First-principles data

Crystal & System & Theory & Remark & Peak electron-impact TICS [Å²] \\
\hline
gaseous Sn(NMe2)3 & name: tris(dimethylamido)tin & binary-encounter-Bethe (BEB) theory on Hartree-Fock orbitals with an ωB97M-V threshold & this method missed its lab check & 27.1 \\